{"formula": "tetragonal TeOCl₄", "sg": "I4/m", "xc": "rev-vdW-DF2", "bulk modulus [GPa]": 23}
{"formula": "monoclinic CdGeI₄", "sg": "C2/m", "xc": "r²SCAN+rVV10", "bulk modulus [GPa]": 18}
{"formula": "CuSiSbS", "sg": "R3m", "xc": "MACE-MPA-0+D3(BJ) (machine-learned potential)", "bulk modulus [GPa]": 63}
{"formula": "MnCo", "sg": "Cmmm", "xc": "MEAM (force field)", "remark": "not the ground state", "bulk modulus [GPa]": 174}
{"formula": "orthorhombic tritungsten carbide", "sg": "Pnma", "case": "same cell size and shape as Cr₃C", "xc": "GGA-PBEsol", "bulk modulus [GPa]": 1052}
{"formula": "monoclinic ordered In₀.₅Al₀.₅Se", "sg": "Cm", "xc": "r2SCAN meta-GGA", "bulk modulus [GPa]": 20}
{"formula": "rhombohedral ordered Ba₀.₅Ca₁.₅Au₃Cu", "sg": "R3m", "xc": "MACE-MPA-0 (machine-learned potential)", "bulk modulus [GPa]": 57}
{"formula": "trigonal CsGeO₆Br", "sg": "P312", "xc": "AM05", "bulk modulus [GPa]": 55}
{"formula": "Ru2Co3PtAl6", "sg": "P4/mmm", "xc": "GGA-PBEsol", "bulk modulus [GPa]": 200}
{"formula": "Fe2AuPdNi4", "sg": "P4/mmm", "xc": "SevenNet-0 (machine-learned potential)", "bulk modulus [GPa]": 124}
{"formula": "Nb2RuAl3", "sg": "P63/mmc", "xc": "HISS", "bulk modulus [GPa]": 192}
{"formula": "tetragonal Ag₂CuTiSe₄", "sg": "I-4", "xc": "SevenNet-l3i5 (machine-learned potential)", "bulk modulus [GPa]": 52}